Calculated properties

When a carbon self-interstitial adjacent to a magnesium dopant on a silicon site in 4H-SiC (4H polytype, charge -1, spin 1/2, on the quasi-cubic site of Si, about Cs symmetry, nucleus: C with 4 Si at 1.86 to 1.90 Å, 3.03 Å from the atom with the most spin, mean of 2 alike) is calculated with r2SCAN on HSE06 geometries (remark: in a test radical the isotropic part was over 25% off the all-electron value), the isotropic ¹³C hyperfine coupling constant is 13.1 MHz and the anisotropic ¹³C HFC A_aniso (A∥ = A_iso + 2A_aniso) is 1.95 MHz.